Relaxed structures from a DFT study of Al on Si's site near the interface of SiO2 on the polar faces of 4H-SiC

They can include metastable forms and reference structures, such as a clean host or a free molecule. Learned potentials proposed many of the starting structures, and made any amorphous part.

A periodic cell (AlC91H8O63Si119, net moment 1 μB), relaxed in r2SCAN:
282
Lattice="11.0972 0 0 -0.4268 11.089 0 -0.8096 0.6209 25.9901" pbc="T T T"
C 9.812 6.117 0.095
C 4.078 4.599 0.492
C 3.187 7.647 0.619
C 7.966 1.046 0.748
C 4.921 1.613 0.653
C 1.122 5.276 0.704
O 8.595 5.764 0.669
C 6.04 6.825 0.686
C 8.331 9.072 0.68
C 10.868 0.144 0.758
C 1.883 2.383 0.758
C 10.004 3.092 0.798
C 6.952 3.814 0.806
C 0.27 8.395 0.781
C 5.33 9.813 0.787
C 2.348 10.591 0.754
Si 3.624 2.888 1.231
Si 2.838 5.854 1.165
Si 5.71 5.116 1.301
Si -0.02 6.657 1.305
Si 4.878 8.081 1.336
Si 1.954 8.867 1.34
Si 7.067 10.308 1.271
Si 1.474 0.672 1.379
Si 6.56 2.122 1.371
Si 0.629 3.598 1.387
Si 8.62 4.186 1.414
Al 7.762 7.33 1.351
Si 10.002 9.525 1.371
Si 4.053 11.035 1.366
Si 9.641 1.37 1.5
C 2.774 5.845 3.119
C 3.627 2.893 3.161
C 8.727 4.353 3.246
C 5.73 5.104 3.205
C -0.23 6.57 3.178
C 4.891 8.072 3.225
C 1.925 8.812 3.227
C 7.049 10.304 3.196
C 4.046 11.029 3.246
C 1.479 0.669 3.259
C 9.612 1.388 3.332
C 6.595 2.133 3.252
C 0.63 3.611 3.256
C 7.89 7.304 3.297
C 10.015 9.525 3.252
Si 5.314 3.381 3.849
Si 2.354 4.127 3.816
Si 10.45 4.85 3.848
Si 4.463 6.344 3.832
Si 1.504 7.072 3.815
Si 6.612 8.558 3.846
Si 6.181 0.412 3.873
Si 3.196 1.174 3.858
Si 0.221 1.895 3.919
Si 8.3 2.618 3.897
Si 7.436 5.601 3.868
Si 9.583 7.8 3.861
Si 3.624 9.302 3.874
Si 0.63 10.026 3.876
Si 8.738 10.744 3.899
C 5.318 3.376 5.749
C 2.351 4.124 5.729
C 10.446 4.855 5.74
C 4.462 6.342 5.735
C 1.493 7.068 5.721
C 6.596 8.565 5.748
C 6.178 0.41 5.763
C 3.193 1.17 5.761
C 0.209 1.897 5.792
C 8.304 2.629 5.772
C 7.445 5.583 5.758
C 9.605 7.804 5.757
C 3.616 9.3 5.766
C 0.631 10.03 5.771
C 8.734 10.751 5.78
Si 1.49 0.667 6.403
Si 9.588 1.391 6.388
Si 6.591 2.133 6.383
Si 3.618 2.89 6.388
Si 0.644 3.632 6.371
Si 8.735 4.36 6.371
Si 5.735 5.106 6.37
Si 2.767 5.844 6.375
Si -0.21 6.578 6.363
Si 7.878 7.324 6.356
Si 4.894 8.066 6.38
Si 1.913 8.794 6.382
Si 10.022 9.526 6.396
Si 7.024 10.273 6.404
Si 4.044 11.022 6.397
C 8.741 4.356 8.25
C -0.206 6.579 8.243
C 7.872 7.331 8.238
C 1.484 0.67 8.293
C 9.583 1.391 8.261
C 6.588 2.126 8.265
C 3.618 2.886 8.288
C 0.648 3.63 8.253
C 5.732 5.111 8.252
C 2.763 5.843 8.277
C 4.893 8.063 8.274
C 1.912 8.793 8.277
C 10.018 9.534 8.283
C 7.022 10.28 8.295
C 4.04 11.02 8.293
Si 7 3.858 8.844
Si 9.17 6.114 8.83
Si 7.881 0.917 8.923
Si 4.888 1.652 8.945
Si 1.914 2.402 8.925
Si 10.046 3.107 8.854
Si 4.038 4.61 8.921
Si 1.058 5.347 8.912
Si 6.173 6.831 8.894
Si 3.194 7.565 8.92
Si 0.203 8.299 8.903
Si 8.304 9.044 8.909
Si 5.315 9.784 8.929
Si 2.336 10.521 8.918
Si -0.658 11.264 8.912
C 10.055 3.095 10.717
C 6.99 3.849 10.695
C 9.167 6.119 10.681
C 7.882 0.923 10.834
C 1.911 2.41 10.833
C 4.041 4.61 10.83
C 1.055 5.343 10.824
C 6.172 6.83 10.793
C 3.197 7.568 10.827
C 0.198 8.295 10.796
C 8.3 9.045 10.805
C 5.314 9.784 10.834
C 2.33 10.523 10.808
C -0.664 11.274 10.805
C 4.884 1.651 10.874
Si 8.737 4.355 11.114
Si 1.476 0.675 11.416
Si 5.775 5.093 11.399
Si -0.253 6.561 11.406
Si 7.887 7.299 11.4
Si 1.9 8.799 11.427
Si 10.017 9.542 11.406
Si 9.591 1.426 11.461
Si 6.61 2.165 11.46
Si 3.604 2.902 11.507
Si 0.607 3.622 11.463
Si 2.767 5.844 11.463
Si 4.906 8.06 11.473
Si 7.025 10.279 11.451
Si 4.025 10.998 11.487
C 8.741 4.339 12.839
C 1.479 0.677 13.275
C 5.817 5.081 13.282
C -0.283 6.534 13.311
C 7.903 7.271 13.299
C 1.88 8.797 13.302
C 10.019 9.558 13.277
C 7.023 10.28 13.342
C 9.586 1.452 13.441
C 6.622 2.177 13.395
C 0.567 3.626 13.418
C 2.785 5.859 13.37
C 4.921 8.055 13.418
C 4.021 10.981 13.41
C 3.584 2.921 13.472
Si 7.638 5.438 13.814
Si 8.358 2.879 13.896
Si 10.198 4.793 13.866
Si 4.555 6.298 13.936
Si 1.423 7.073 13.908
Si 9.599 7.816 13.864
Si 0.62 10.045 13.896
Si 8.732 10.778 13.945
Si 6.17 0.428 13.975
Si 3.164 1.147 13.973
Si 0.227 1.875 14.002
Si 5.349 3.412 13.975
Si 6.664 8.527 13.979
Si 3.558 9.216 14.043
Si 2.248 4.195 14.052
C 8.722 4.407 15.164
H 1.262 7.15 15.355
O 9.54 7.95 15.497
O 0.671 10.213 15.544
O 6.052 0.436 15.592
O 2.956 1.028 15.606
O 5.508 3.623 15.609
O 4.785 6.162 15.568
O 6.989 8.567 15.614
O 8.737 10.523 15.579
O 0.426 1.661 15.665
O 1.989 4.48 15.669
O 3.324 8.942 15.661
Si 8.488 9.011 16.149
Si 1.528 0.547 16.231
H 8.702 4.448 16.25
Si 5.178 4.911 16.535
H 10.38 1.743 17.096
Si 2.39 5.13 17.108
O 2.437 6.746 17.108
Si 3.074 8.243 17.119
Si 6.206 0.755 17.154
O 7.431 1.794 17.324
O 3.87 4.563 17.422
O 4.866 1.465 17.746
O 6.266 5.282 17.667
O 8.753 8.961 17.718
O 4.537 8.177 17.792
O 1.212 11.505 17.833
O 6.066 10.414 17.876
O 9.998 1.527 17.959
O 2.082 9.104 18.07
O 1.482 4.579 18.33
Si 8.59 2.154 18.393
O 8.714 3.775 18.536
Si 5.568 9.07 18.642
O 8.938 6.482 18.713
Si 1.462 10.322 18.941
Si 8.383 7.99 18.953
Si 4.536 2.221 19.147
O 6.771 8.074 19.057
O 2.971 2.603 19.289
Si 5.867 5.043 19.263
O 5.469 3.489 19.424
Si 8.687 5.079 19.5
O 0.049 10.008 19.648
Si 1.856 3.703 19.658
H 4.817 5.942 19.731
O 8.141 1.447 19.78
O 4.833 9.554 19.983
O 7.21 5.234 20.148
O 0.499 2.998 20.201
O 2.483 10.671 20.169
O 4.953 1.163 20.286
O 9.039 8.583 20.293
O 9.78 4.873 20.668
Si 4.036 10.768 20.665
Si 10.084 9.692 20.825
O 2.4 4.657 20.88
Si 8.649 1.16 21.281
Si -0.539 3.6 21.306
O 9.245 10.989 21.311
O 9.494 2.475 21.738
O 1.003 6.681 21.794
O -0.231 9.037 22.086
O 7.331 0.917 22.213
Si 1.632 5.236 22.194
O 4.48 10.674 22.218
O 0.389 4.205 22.514
Si 0.204 7.666 22.798
Si 5.613 11.477 23.066
O 9.97 6.887 23.353
O 2.554 5.474 23.5
O 5.247 1.499 23.903
O 1.205 7.947 24.04
O 4.182 3.684 24.225
O 8.828 4.551 24.181
O 3.995 8.23 24.236
O 6.158 10.518 24.232
O 9.774 2.085 24.326
O 5.09 5.991 24.294
O 2.414 10.151 24.337
O 8.725 10.415 24.311
O 0.013 11.282 24.333
O 2.63 1.616 24.356
O 6.8 8.138 24.401
Si 3.707 5.154 24.599
Si 9.711 5.89 24.599
Si 4.095 2.193 24.764
Si 5.332 7.5 24.846
Si 2.501 8.594 24.76
Si 7.363 9.656 24.847
Si 1.516 11.349 24.902
Si 9.642 11.665 24.883
Si 8.794 3.156 25.059
O 7.458 2.154 25.336
O 0.113 5.605 25.256
H 0.997 3.016 25.653
H 6.204 4.429 25.703
H -0.557 9.002 25.675
H 4.487 10.444 25.685

A periodic cell (AlC91H8O63Si119, charge -1), relaxed in r2SCAN:
282
Lattice="11.0972 0 0 -0.4268 11.089 0 -0.8096 0.6209 25.9901" pbc="T T T"
O 8.563 6.552 0.044
C 9.61 5.701 0.377
C 4.113 4.615 0.502
C 4.971 1.651 0.63
C 3.141 7.635 0.635
C 10.893 0.071 0.748
C 1.137 5.213 0.749
C 5.987 6.888 0.656
C 8.266 9.202 0.664
C 7.974 1.083 0.757
C 1.945 2.338 0.763
C 10.116 2.934 0.797
C 7.108 3.94 0.758
C 0.166 8.258 0.787
C 5.303 9.836 0.785
C 2.333 10.546 0.753
Si 3.665 2.896 1.221
Si 2.84 5.838 1.182
Si 6.632 2.224 1.337
Si 8.873 4.235 1.313
Si 5.78 5.169 1.264
Si -0.11 6.5 1.343
Al 7.728 7.448 1.264
Si 4.836 8.106 1.325
Si 1.877 8.81 1.333
Si 7.031 10.378 1.266
Si 4.048 11.056 1.348
Si 1.483 0.637 1.37
Si 0.683 3.522 1.399
Si 9.961 9.478 1.354
Si 9.676 1.301 1.497
C 2.791 5.837 3.133
C 6.617 2.158 3.227
C 3.649 2.894 3.158
C 8.783 4.346 3.211
C 5.759 5.114 3.18
C -0.199 6.546 3.227
C 7.907 7.305 3.242
C 4.889 8.079 3.217
C 1.915 8.799 3.224
C 10.012 9.509 3.247
C 7.043 10.316 3.195
C 4.05 11.04 3.234
C 1.489 0.654 3.256
C 9.627 1.365 3.334
C 0.657 3.586 3.272
Si 3.203 1.176 3.846
Si 5.338 3.394 3.828
Si 2.374 4.119 3.816
Si 7.479 5.594 3.811
Si 4.484 6.343 3.815
Si 1.513 7.059 3.822
Si 9.596 7.782 3.846
Si 6.621 8.558 3.815
Si 6.189 0.431 3.85
Si 0.233 1.877 3.917
Si 8.329 2.629 3.86
Si 10.476 4.831 3.862
Si 3.621 9.306 3.853
Si 0.627 10.014 3.866
Si 8.739 10.733 3.892
C 5.333 3.378 5.737
C 2.367 4.119 5.733
C 7.468 5.579 5.728
C 4.479 6.339 5.726
C 1.511 7.064 5.731
C 6.608 8.56 5.73
C 6.186 0.416 5.75
C 3.201 1.169 5.756
C 0.221 1.887 5.795
C 8.32 2.626 5.754
C 10.466 4.842 5.754
C 9.614 7.796 5.752
C 3.623 9.302 5.755
C 0.638 10.023 5.769
C 8.741 10.743 5.779
Si 5.757 5.106 6.347
Si 7.889 7.316 6.336
Si 1.5 0.66 6.395
Si 9.596 1.386 6.374
Si 6.607 2.135 6.363
Si 3.635 2.888 6.377
Si 0.66 3.622 6.369
Si 8.749 4.354 6.355
Si 2.785 5.84 6.368
Si -0.197 6.571 6.355
Si 4.905 8.064 6.359
Si 1.923 8.791 6.375
Si 10.028 9.518 6.385
Si 7.031 10.27 6.384
Si 4.054 11.023 6.381
C 8.75 4.352 8.243
C 5.746 5.108 8.24
C -0.195 6.576 8.241
C 7.88 7.327 8.227
C 1.496 0.665 8.291
C 9.593 1.387 8.255
C 6.6 2.125 8.255
C 3.631 2.882 8.284
C 0.661 3.623 8.255
C 2.777 5.839 8.275
C 4.903 8.062 8.263
C 1.923 8.792 8.275
C 10.027 9.529 8.278
C 7.029 10.276 8.284
C 4.05 11.018 8.285
Si 10.055 3.103 8.845
Si 7.011 3.856 8.832
Si 9.179 6.11 8.819
Si 7.89 0.914 8.909
Si 4.9 1.649 8.933
Si 1.927 2.397 8.918
Si 4.052 4.606 8.911
Si 1.069 5.342 8.903
Si 6.182 6.829 8.88
Si 3.205 7.562 8.91
Si 0.213 8.295 8.894
Si 8.311 9.04 8.895
Si 5.324 9.781 8.917
Si 2.347 10.518 8.911
Si -0.649 11.261 8.901
C 10.064 3.092 10.712
C 6.998 3.846 10.689
C 9.174 6.116 10.674
C 7.89 0.92 10.827
C 1.921 2.405 10.832
C 4.051 4.606 10.826
C 1.064 5.34 10.82
C 6.179 6.827 10.785
C 3.205 7.565 10.823
C 0.206 8.292 10.791
C 8.307 9.042 10.798
C 5.321 9.782 10.828
C 2.339 10.52 10.805
C -0.655 11.271 10.8
C 4.893 1.647 10.87
Si 8.745 4.352 11.104
Si 1.484 0.671 11.411
Si 5.784 5.09 11.39
Si -0.246 6.558 11.397
Si 7.893 7.297 11.389
Si 1.908 8.796 11.42
Si 10.024 9.539 11.396
Si 7.031 10.277 11.442
Si 9.599 1.423 11.451
Si 6.618 2.162 11.451
Si 3.613 2.897 11.501
Si 0.616 3.618 11.455
Si 2.776 5.84 11.455
Si 4.913 8.057 11.464
Si 4.032 10.995 11.481
C 8.748 4.337 12.831
C 1.484 0.673 13.273
C 5.824 5.078 13.276
C -0.277 6.531 13.303
C 7.909 7.269 13.291
C 1.885 8.794 13.298
C 10.023 9.556 13.27
C 7.027 10.279 13.337
C 9.593 1.45 13.435
C 6.628 2.175 13.39
C 0.574 3.622 13.415
C 2.792 5.855 13.365
C 4.926 8.053 13.414
C 4.026 10.978 13.408
C 3.591 2.916 13.473
Si 7.645 5.436 13.805
Si 8.365 2.877 13.888
Si 10.205 4.79 13.857
Si 4.562 6.296 13.93
Si 1.429 7.07 13.901
Si 9.604 7.813 13.854
Si 0.624 10.041 13.892
Si 8.737 10.776 13.935
Si 6.173 0.429 13.974
Si 3.168 1.141 13.977
Si 0.234 1.87 13.998
Si 5.356 3.411 13.97
Si 2.254 4.192 14.049
Si 6.669 8.525 13.971
Si 3.562 9.214 14.039
C 8.729 4.405 15.157
H 1.266 7.143 15.347
O 9.544 7.947 15.488
O 0.668 10.205 15.542
O 6.041 0.452 15.591
O 2.954 1.013 15.613
O 5.515 3.623 15.605
O 4.793 6.161 15.563
O 6.994 8.566 15.607
O 8.742 10.521 15.57
O 0.433 1.655 15.663
O 1.993 4.478 15.667
O 3.321 8.945 15.659
Si 8.494 9.011 16.139
Si 1.524 0.534 16.241
H 8.709 4.448 16.243
Si 5.184 4.911 16.531
H 10.383 1.775 17.071
Si 2.395 5.13 17.105
O 2.446 6.746 17.099
Si 3.067 8.249 17.119
Si 6.195 0.776 17.154
O 7.42 1.816 17.312
O 3.876 4.562 17.417
O 6.271 5.285 17.662
O 8.763 8.965 17.707
O 4.856 1.484 17.757
O 4.526 8.197 17.796
O 1.192 11.483 17.847
O 9.993 1.543 17.926
O 6.058 10.431 17.87
O 2.064 9.093 18.073
O 1.486 4.591 18.329
Si 8.589 2.168 18.377
O 8.72 3.788 18.533
Si 5.568 9.085 18.639
O 8.948 6.488 18.704
Si 8.38 7.993 18.939
O 6.768 8.072 19.018
Si 1.458 10.306 18.967
Si 4.538 2.239 19.167
O 2.986 2.66 19.339
Si 5.88 5.05 19.261
O 5.496 3.492 19.424
Si 8.701 5.089 19.503
Si 1.849 3.751 19.686
H 4.822 5.941 19.725
O 0.073 9.968 19.721
O 8.144 1.446 19.752
O 4.856 9.565 19.992
O 7.222 5.253 20.143
O 0.502 3.015 20.204
O 2.504 10.666 20.169
O 4.952 1.171 20.295
O 9.008 8.593 20.282
O 9.791 4.884 20.669
Si 4.052 10.771 20.686
O 2.332 4.754 20.893
Si 10.054 9.675 20.865
Si 8.642 1.17 21.262
Si -0.54 3.603 21.319
O 9.238 11.002 21.292
O 9.478 2.486 21.711
O 0.806 6.666 21.9
O 7.317 0.941 22.166
Si 1.564 5.272 22.244
O -0.38 8.996 22.171
O 4.503 10.681 22.234
O 0.385 4.164 22.542
Si 0.031 7.642 22.938
Si 5.605 11.562 23.061
O 2.516 5.563 23.512
O 9.822 6.901 23.597
O 5.21 1.648 23.766
O 1.078 7.96 24.122
O 4.046 3.721 24.189
O 8.873 4.449 24.175
O 3.865 8.133 24.206
O 6.564 8.363 24.207
O 9.766 1.982 24.282
O 5.089 6 24.285
O 2.406 10.117 24.332
O 8.711 10.353 24.282
O 6.163 10.764 24.321
O 0.017 11.211 24.318
O 2.631 1.577 24.368
Si 3.682 5.207 24.601
Si 4.074 2.232 24.734
Si 9.656 5.782 24.78
Si 5.279 7.538 24.808
Si 2.423 8.563 24.781
Si 7.285 9.725 24.835
Si 1.511 11.312 24.904
Si 9.642 11.581 24.87
Si 8.842 3.07 25.062
O 7.462 2.148 25.34
O 0.114 5.515 25.302
H 1.031 2.99 25.662
H 6.301 4.541 25.652
H -0.656 8.869 25.681
H 4.468 10.462 25.682

A periodic cell (AlC91H8O63Si119, charge -1), relaxed in r2SCAN:
282
Lattice="11.0972 0 0 -0.4268 11.089 0 -0.8096 0.6209 25.9901" pbc="T T T"
C 4.063 4.616 0.501
C 4.937 1.631 0.645
C 3.159 7.629 0.621
C 7.957 1.052 0.743
C 1.003 5.293 0.725
C 6.076 6.844 0.672
C 8.292 9.109 0.676
C 10.866 0.106 0.759
C 1.892 2.374 0.76
C 10.027 3.028 0.781
C 7.036 3.894 0.776
C 9.245 6.004 0.791
C 0.177 8.283 0.803
C 5.307 9.815 0.783
C 2.321 10.556 0.757
Si 3.628 2.894 1.226
Si 2.768 5.848 1.159
Si 6.601 2.184 1.344
Si 5.739 5.142 1.281
Al 7.86 7.311 1.34
Si 4.879 8.074 1.321
Si 1.887 8.812 1.334
Si 7.045 10.322 1.262
Si 1.462 0.657 1.373
Si 0.612 3.574 1.375
Si 8.755 4.316 1.371
Si -0.221 6.565 1.42
Si 9.969 9.496 1.365
Si 4.039 11.037 1.357
Si 9.639 1.352 1.487
C 2.756 5.841 3.124
C 6.596 2.151 3.236
C 3.623 2.895 3.161
C 5.733 5.111 3.195
C 4.88 8.071 3.218
C 1.906 8.803 3.229
C 7.034 10.31 3.196
C 4.037 11.034 3.24
C 1.471 0.665 3.259
C 9.605 1.383 3.329
C 0.622 3.606 3.26
C 8.739 4.355 3.258
C -0.22 6.568 3.286
C 7.877 7.32 3.324
C 10 9.517 3.26
Si 3.187 1.176 3.849
Si 5.314 3.39 3.835
Si 2.344 4.125 3.812
Si 4.456 6.341 3.817
Si 1.496 7.068 3.841
Si 6.603 8.56 3.841
Si 6.176 0.425 3.855
Si 0.212 1.893 3.913
Si 8.303 2.634 3.88
Si 10.444 4.844 3.882
Si 7.446 5.606 3.856
Si 9.571 7.798 3.891
Si 3.61 9.301 3.857
Si 0.616 10.021 3.872
Si 8.726 10.744 3.893
C 5.314 3.379 5.745
C 2.345 4.124 5.733
C 4.458 6.342 5.732
C 1.497 7.071 5.747
C 6.171 0.417 5.756
C 3.186 1.171 5.76
C 0.203 1.895 5.794
C 8.3 2.628 5.77
C 10.445 4.848 5.771
C 7.443 5.583 5.762
C 9.597 7.808 5.786
C 6.584 8.57 5.754
C 3.608 9.303 5.761
C 0.624 10.028 5.775
C 8.726 10.751 5.783
Si 1.483 0.666 6.398
Si 9.58 1.392 6.382
Si 6.588 2.137 6.373
Si 3.615 2.892 6.381
Si 0.641 3.628 6.376
Si 8.729 4.358 6.373
Si 5.733 5.108 6.361
Si 2.767 5.843 6.377
Si -0.213 6.578 6.371
Si 7.867 7.325 6.355
Si 4.886 8.067 6.371
Si 1.909 8.796 6.384
Si 10.014 9.529 6.399
Si 7.015 10.276 6.396
Si 4.039 11.024 6.385
C 7.864 7.332 8.244
C 1.481 0.67 8.296
C 9.58 1.392 8.263
C 6.584 2.128 8.264
C 3.615 2.886 8.289
C 0.647 3.628 8.263
C 8.735 4.356 8.258
C 5.727 5.111 8.253
C 2.761 5.841 8.284
C -0.209 6.58 8.255
C 4.886 8.064 8.274
C 1.908 8.797 8.283
C 10.014 9.537 8.291
C 7.016 10.282 8.295
C 4.036 11.021 8.29
Si 6.995 3.859 8.842
Si 9.164 6.115 8.831
Si 7.877 0.919 8.918
Si 4.885 1.652 8.938
Si 1.912 2.401 8.925
Si 10.042 3.107 8.854
Si 4.035 4.609 8.92
Si 1.055 5.346 8.913
Si 6.166 6.832 8.891
Si 3.189 7.566 8.919
Si 0.199 8.301 8.904
Si 8.298 9.046 8.906
Si 5.31 9.784 8.923
Si 2.333 10.523 8.916
Si -0.662 11.267 8.911
C 10.053 3.096 10.721
C 6.986 3.849 10.698
C 9.163 6.12 10.685
C 7.88 0.924 10.835
C 1.909 2.409 10.837
C 4.039 4.61 10.833
C 1.053 5.343 10.829
C 6.167 6.831 10.795
C 3.193 7.568 10.831
C 0.195 8.296 10.801
C 8.297 9.046 10.807
C 5.311 9.785 10.834
C 2.328 10.524 10.81
C -0.666 11.275 10.808
C 4.882 1.651 10.874
Si 8.734 4.355 11.112
Si 1.474 0.676 11.416
Si 5.772 5.093 11.398
Si -0.257 6.562 11.406
Si 7.883 7.3 11.397
Si 1.897 8.8 11.426
Si 10.014 9.543 11.405
Si 7.022 10.28 11.447
Si 9.588 1.426 11.459
Si 6.607 2.165 11.457
Si 3.602 2.901 11.505
Si 0.606 3.622 11.463
Si 2.765 5.844 11.463
Si 4.902 8.061 11.47
Si 4.022 10.999 11.484
C 8.739 4.339 12.838
C 1.478 0.678 13.277
C 5.816 5.081 13.283
C -0.285 6.535 13.313
C 7.901 7.272 13.299
C 1.878 8.797 13.305
C 10.017 9.559 13.279
C 7.022 10.28 13.339
C 9.585 1.453 13.444
C 6.62 2.177 13.396
C 0.566 3.626 13.422
C 2.783 5.86 13.373
C 4.919 8.056 13.418
C 4.02 10.981 13.41
C 3.584 2.921 13.474
Si 7.637 5.439 13.813
Si 8.356 2.88 13.895
Si 10.196 4.793 13.865
Si 4.554 6.3 13.935
Si 1.421 7.074 13.909
Si 9.596 7.816 13.862
Si 0.618 10.046 13.898
Si 8.729 10.779 13.942
Si 6.169 0.427 13.972
Si 3.164 1.147 13.972
Si 0.227 1.875 14.003
Si 5.348 3.413 13.974
Si 6.662 8.528 13.976
Si 3.557 9.217 14.041
Si 2.248 4.195 14.053
C 8.72 4.407 15.164
H 1.26 7.149 15.356
O 9.538 7.95 15.496
O 0.671 10.213 15.547
O 6.058 0.426 15.59
O 2.959 1.027 15.606
O 5.51 3.624 15.609
O 4.79 6.165 15.567
O 6.987 8.567 15.612
O 8.734 10.523 15.578
O 0.431 1.661 15.667
O 1.995 4.479 15.673
O 3.326 8.945 15.662
Si 8.485 9.012 16.145
Si 1.533 0.546 16.234
H 8.7 4.447 16.25
Si 5.186 4.915 16.533
H 10.393 1.746 17.087
Si 2.398 5.132 17.11
O 2.44 6.749 17.107
Si 3.078 8.245 17.12
Si 6.219 0.746 17.15
O 7.443 1.785 17.316
O 3.88 4.571 17.423
O 4.879 1.456 17.74
O 6.277 5.284 17.662
O 8.751 8.963 17.713
O 4.543 8.174 17.787
O 1.224 11.505 17.835
O 10.009 1.523 17.947
O 6.076 10.406 17.876
O 2.092 9.106 18.074
O 1.498 4.581 18.335
Si 8.603 2.152 18.384
O 8.724 3.774 18.511
Si 5.573 9.065 18.643
O 8.946 6.482 18.696
Si 8.387 7.987 18.947
Si 1.473 10.325 18.948
Si 4.554 2.212 19.142
O 6.774 8.064 19.051
O 2.992 2.599 19.273
Si 5.886 5.035 19.259
O 5.492 3.478 19.407
Si 8.707 5.075 19.482
O 0.055 10.011 19.643
Si 1.884 3.7 19.659
H 4.836 5.928 19.735
O 8.156 1.452 19.772
O 4.835 9.547 19.98
O 7.233 5.224 20.137
O 0.529 2.991 20.194
O 2.496 10.671 20.176
O 4.968 1.155 20.28
O 9.042 8.585 20.28
O 9.812 4.869 20.632
Si 4.051 10.763 20.678
Si 10.088 9.69 20.822
O 2.444 4.645 20.877
Si 8.663 1.168 21.279
Si -0.512 3.602 21.295
O 9.251 10.989 21.299
O 9.52 2.479 21.716
O 1.076 6.703 21.737
O -0.225 9.019 22.065
O 7.338 0.939 22.194
Si 1.664 5.252 22.177
O 4.515 10.672 22.221
O 0.42 4.22 22.486
Si 0.209 7.63 22.751
Si 5.62 11.526 23.07
O 9.996 6.762 23.174
O 2.535 5.508 23.509
O 5.215 1.577 23.819
O 1.146 7.919 24.038
O 8.869 4.436 24.085
O 4.106 3.698 24.215
O 3.925 8.178 24.231
O 9.763 2.012 24.304
O 5.079 5.991 24.288
O 6.665 8.256 24.297
O 2.387 10.118 24.328
O 8.715 10.368 24.295
O 6.163 10.656 24.289
O 0.005 11.233 24.326
O 2.623 1.582 24.366
Si 9.619 5.858 24.461
Si 3.688 5.176 24.612
Si 4.075 2.206 24.754
Si 5.303 7.514 24.831
Si 2.446 8.561 24.764
Si 7.32 9.682 24.85
Si 1.501 11.317 24.907
Si 9.633 11.608 24.884
Si 8.811 3.108 25.047
O 7.448 2.141 25.325
O -0.066 5.651 25.28
O 8.578 6.748 25.317
H 0.999 3.007 25.655
H 6.257 4.501 25.671
H -0.654 8.856 25.698
H 4.467 10.446 25.68
